Simulation summary

- VSiB in Cmcm: PBEsol resistivity at 300 K 11.8 μΩ cm
- ThB$_2$C in Pmma: PBEsol resistivity at 300 K 15.7 μΩ cm
- Y$_2$PBr$_2$ in P$\bar{3}$m1: PBEsol resistivity at 300 K 27.7 μΩ cm
- Rh2P in Fm-3m: PBEsol resistivity at 300 K 3.9 μΩ cm
- SrIn$_2$ in Imma: r²SCAN resistivity at 300 K 41.1 μΩ cm
- MgCu2 in Fd-3m: r²SCAN resistivity at 300 K 4.7 μΩ cm [experiment: resistivity 5.24 μΩ cm (298 K)]
- Zr2TiN3 in I4/mmm: PBEsol resistivity at 300 K 24.2 μΩ cm
- SrGa$_2$ in P6/mmm: r²SCAN resistivity at 300 K 27.6 μΩ cm